CdAg$_{4}$As$_{2}$ (R$\bar{3}$m) by MS-PBEl → N(E) within ~0.2 eV of E$_{F}$ 0.210 states/eV per atom
Ni$_{2}$Al$_{3}$ (I4/mmm), ε = +2.4% along [100], all other strain components zero by PET-OMat-S (machine-learned potential) → E$_{strain}$ 3.389 meV/atom, uniaxial stress (+ tensile, − compressive) 3.434 GPa
Ti$_{2}$Mn$_{3}$Al (Cmmm) by PBEsol → cell volume per atom 12.8 Å^3/atom
TiZrN2 (C2/m), +1.6% uniaxial strain along [010] by PET-OMAD-S (machine-learned potential) → E$_{strain}$ 2.508 meV/atom, uniaxial stress (+ tensile, − compressive) 4.689 GPa
monoclinic Cr$_{5}$Te$_{8}$ (C2/m) by PBEsol → N(E) within ~0.4 eV of E$_{F}$ 0.433 states/eV per atom, spin polarization near the Fermi level 65.13 %, maximum site-projected spin moment 2.907 μ_B
Y$_{3}$SiN (Pm$\bar{3}$m) by PBEsol → N(E) within ~0.2 eV of E$_{F}$ 0.544 states/eV per atom
L12 UPb$_{3}$ by CHGNet 0.3.0 (machine-learned potential) (remark: not the ground state) → Voigt–Reuss–Hill shear modulus 7.67 GPa, modulus of elasticity (Hill average) 22.10 GPa, c$_{11}$ 64.72 GPa, c$_{12}$ 59.72 GPa, c$_{44}$ 15.52 GPa, Poisson's ratio (Voigt–Reuss–Hill average) 0.440
ordered Ba$_{0.5}$Sr$_{0.5}$AuSF (P4mm) by vdW-DF2 → min. optical phonon freq. at Γ (imag. as negative) -113.8 1/cm
C$_{3}$H$_{7}$PO$_{2}$ (P$\bar{1}$), at 2 GPa by rVV10 (remark: doubtful) → CBM effective mass 4.76 m₀
Hf$_{3}$NbFe$_{4}$ (P4/mmm) by SevenNet-l3i5 (machine-learned potential) → min. optical phonon freq. at Γ (imag. as negative) 42.82 1/cm
Fe$_{3}$Co$_{3}$Ni$_{4}$ (P3m1) by r2SCAN+rVV10 → N(E) within ~0.2 eV of E$_{F}$ 0.824 states/eV per atom, spin polarization near the Fermi level -67.86 %, maximum site-projected spin moment 2.876 μ_B
WAu$_{2}$ (P6/mmm) by optB86b-vdW → formation energy per atom 0.49 eV per atom
N (Cmcm) by r2SCAN+D3(BJ) → CBM effective mass 2.00 m₀
Y$_{3}$Co$_{2}$Sn$_{3}$ (C2/m), (001) plane strained biaxially by -2.25%, remaining dimensions unchanged by r2SCAN → avg. NN distance r$_{NN}$ 2.694 angstrom, shortest Sn–X distance (X in the first shell) 2.473 angstrom, distance from tin to the furthest atom in its first coordination sphere 3.405 angstrom
Nb$_{5}$In$_{2}$Sn (I4/mmm) by PBEsol → formation energy per atom -0.06 eV per atom
TaPt7 (Fm-3m) by GFN1-xTB (tight binding) → bulk modulus B 203 GPa
WIr2Co (Ama2) by HSE06 → cell volume per atom 13.3 Å^3/atom
ordered Hf$_{0.5}$Zr$_{0.5}$C (P3m1) by PBEsol → cell volume per atom 12.5 Å^3/atom
Y$_{2}$Pt$_{2}$In (P4/mbm) by r2SCAN → formation energy per atom -1.21 eV per atom
face-centered cubic Ar by HSE06+D3 → theoretical E$_{g}$ 10.20 eV; vs experimental value: band gap 14.2 eV (fcc)
ScBiSe$_{3}$ (P2$_{1}$/m) by r2SCAN → transverse acoustic velocity v$_{T}$ in polycrystalline form 1.586 km s⁻¹, elastic-constant Debye temperature T$_{D}$ 172.7 K
VWAl (P3m1) by HSE06 → theoretical E$_{g}$ 0.00 eV
C$_{34}$H$_{44}$ (P$\bar{1}$), at 3 GPa by HSE06+D3 → mass density 1.372 g/cc, avg. NN distance r$_{NN}$ 1.125 angstrom, shortest H–X distance (X in the first shell) 1.075 angstrom, distance from hydrogen to the furthest atom in its first coordination sphere 1.096 angstrom, (V − V$_{0}$)/V$_{0}$ -14.71 %
Ti$_{2}$VNi$_{3}$ (R$\bar{3}$m), uniaxially strained by -2% along [1$\bar{1}$00] by vdW-DF2 → theoretical E$_{g}$ 0.00 eV